When a vacancy–silicon defect pair (V_O–Si_Hf) in monoclinic HfO2 [P2_1/c, no. 14] (oxygen site having 3 hafnium neighbours, mean distance 2.08 Å, excess of spin-up over spin-down worth 0 μB at charge 0 and 1 μB at charge -1) is calculated with HSE06 hybrid DFT (remark: such values missed their lab check), the relaxation energy (charge 0, from the geometry of charge -1) is 1.19 eV. We ran HISS on C on O's site in α-Al2O3 [R-3c] (net spin 0 μB at charge +4 and 1 μB at charge +3) (remark: it has rearranged away from the named sites; the same atoms are lower as another defect; an unsure charge correction; such values missed their lab check) and found that its relaxation energy (charge +4, from the geometry of charge +3) is 1.86 eV, its Huang Rhys factor (charge +4, from the geometry of charge +3) is 29, its effective phonon energy (charge +4, along the +4/+3 configuration coordinate) is 57 meV, its relaxation energy (charge +3, from the geometry of charge +4) is 2.07 eV, its Huang Rhys factor (charge +3, from the geometry of charge +4) is 31 and its effective phonon energy (charge +3, along the +4/+3 configuration coordinate) is 62 meV. We ran r2SCAN meta-GGA on osmium incorporated on the titanium sublattice (Os_Ti) in rutile TiO2 (total magnetic moment 2 μB for q = +2 and 3 μB for q = +1) (remark: depends on the cell's size; such values missed their lab check) and found that its relaxation energy (charge +2, from the geometry of charge +1) is 0.64 eV, its Huang Rhys factor (charge +2, from the geometry of charge +1) is 11, its effective phonon energy (charge +2, along the +2/+1 configuration coordinate) is 47 meV, its relaxation energy (charge +1, from the geometry of charge +2) is 0.69 eV, its Huang Rhys factor (charge +1, from the geometry of charge +2) is 12 and its effective phonon energy (charge +1, along the +2/+1 configuration coordinate) is 49 meV. We ran DD-r²SCAN on a chlorine–bismuth defect pair (Cl_i–Bi_Si) in Si (total magnetic moment 0 μB for q = +2 and 1 μB for q = +1) (remark: one charge is never the lowest (negative U); the pair isn't bound at some charges; such values missed their lab check) and found that its relaxation energy (charge +2, from the geometry of charge +1) is 0.27 eV, its Huang Rhys factor (charge +2, from the geometry of charge +1) is 12, its effective phonon energy (charge +2, along the +2/+1 configuration coordinate) is 23 meV, its effective phonon energy (charge +1, along the +2/+1 configuration coordinate) is 14 meV and its emission width at 0 K (hole capture at charge +1) is 0.18 eV. When phosphorus incorporated on the oxygen sublattice (P_O) in β-Ga2O3 (3-fold Ga-coordinated O site, mean distance 1.91 Å, total magnetic moment 0 μB for q = +3 and 1 μB for q = +2, metastable configuration for q = +3) is calculated with HISS (remark: it has rearranged away from the named sites; one charge is never the lowest (negative U); such values missed their lab check), the relaxation energy (charge +3, from the geometry of charge +2) is 2.71 eV. When chlorine incorporated on the nitrogen sublattice (Cl_N) in AlN (total spin moment of 1 μB in the +1 charge state and 0 μB in the 0 charge state, with a metastable structure in the 0 charge state) is calculated with r2SCAN meta-GGA (remark: such values missed their lab check), the relaxation energy (charge +1, from the geometry of charge 0) is 1.11 eV, the Huang Rhys factor (charge +1, from the geometry of charge 0) is 18, the effective phonon energy (charge +1, along the +1/0 configuration coordinate) is 58 meV, the relaxation energy (charge 0, from the geometry of charge +1) is 0.78 eV, the Huang Rhys factor (charge 0, from the geometry of charge +1) is 12 and the effective phonon energy (charge 0, along the +1/0 configuration coordinate) is 58 meV. When a vacancy–gallium defect pair (V_Si–Ga_Si) in 4H-SiC (on a hexagonal Si lattice site and a quasi-cubic Si lattice site, respectively, total spin moment 3 μB in the -2 charge state and 2 μB in the -3 charge state) is calculated with HSE06 hybrid DFT (remark: the spin is unsure; the pair isn't bound at some charges; such values missed their lab check), the relaxation energy (charge -2, from the geometry of charge -3) is 0.33 eV, the Huang Rhys factor (charge -2, from the geometry of charge -3) is 4.6, the effective phonon energy (charge -2, along the -2/-3 configuration coordinate) is 63 meV, the relaxation energy (charge -3, from the geometry of charge -2) is 0.32 eV, the Huang Rhys factor (charge -3, from the geometry of charge -2) is 4.2 and the effective phonon energy (charge -3, along the -2/-3 configuration coordinate) is 67 meV. We ran HISS on copper incorporated on the yttrium sublattice (Cu_Y) in cubic Y2O3 (6-fold O-coordinated Y site, mean distance 2.28 Å, total magnetic moment 1 μB for q = +1 and 2 μB for q = 0, metastable configuration for q = 0) (remark: such values missed their lab check) and found that its relaxation energy (charge +1, from the geometry of charge 0) is 1.21 eV, its Huang Rhys factor (charge +1, from the geometry of charge 0) is 25, its effective phonon energy (charge +1, along the +1/0 configuration coordinate) is 43 meV, its relaxation energy (charge 0, from the geometry of charge +1) is 1.47 eV, its Huang Rhys factor (charge 0, from the geometry of charge +1) is 32 and its effective phonon energy (charge 0, along the +1/0 configuration coordinate) is 42 meV. When Sb on Hf's site in HfZrO4 [Pc] (net spin 1 μB at charge -2 and 0 μB at charge -3, in a metastable form at charge -3) is calculated with HSE06 hybrid DFT (remark: one charge is never the lowest (negative U); the same atoms are lower as another defect; such values missed their lab check), the relaxation energy (charge -2, from the geometry of charge -3) is 1.20 eV, the Huang Rhys factor (charge -2, from the geometry of charge -3) is 40, the effective phonon energy (charge -2, along the -2/-3 configuration coordinate) is 25 meV and the effective phonon energy (charge -3, along the -2/-3 configuration coordinate) is 21 meV. We ran HSE06 hybrid DFT on N on O's site in monoclinic ZrO2 [P21/c] (on the O site with 3 Zr neighbours at a mean 2.09 Å, net spin 0 μB at charge +3 and 1 μB at charge +2, in a metastable form at charge +2) (remark: one charge is never the lowest (negative U); the spin is unsure; a lower electronic state was found; such values missed their lab check) and found that its relaxation energy (charge +3, from the geometry of charge +2) is 1.92 eV. We ran HSE06 hybrid DFT on an arsenic–aluminum defect pair (As_Si–Al_Si) in α-quartz SiO2 [P3_221, no. 154] (total magnetic moment 0 μB for q = 0 and 1 μB for q = -1) (remark: one charge is never the lowest (negative U); such values missed their lab check) and found that its relaxation energy (charge 0, from the geometry of charge -1) is 2.86 eV, its Huang Rhys factor (charge 0, from the geometry of charge -1) is 80, its effective phonon energy (charge 0, along the 0/-1 configuration coordinate) is 33 meV, its relaxation energy (charge -1, from the geometry of charge 0) is 2.35 eV, its Huang Rhys factor (charge -1, from the geometry of charge 0) is 58 and its effective phonon energy (charge -1, along the 0/-1 configuration coordinate) is 36 meV. We ran HISS on Al on Ga's site next to a vacancy of Ga in wurtzite GaN [P63mc] (net spin 3 μB at charge 0 and 2 μB at charge -1) (remark: the spin is unsure; such values missed their lab check) and found that its relaxation energy (charge 0, from the geometry of charge -1) is 0.69 eV, its Huang Rhys factor (charge 0, from the geometry of charge -1) is 16, its effective phonon energy (charge 0, along the 0/-1 configuration coordinate) is 37 meV, its relaxation energy (charge -1, from the geometry of charge 0) is 0.72 eV, its Huang Rhys factor (charge -1, from the geometry of charge 0) is 16 and its effective phonon energy (charge -1, along the 0/-1 configuration coordinate) is 39 meV.